First-principles data

At the AM05 level, GaY3Se4S2 (P1, #1) (remark: doubtful: it includes the strain energy of another functional's geometry) shows an Y3GaS6–Y3GaSe6 mixing energy (Cmc21 endmembers as reference) of 5.628 meV/atom.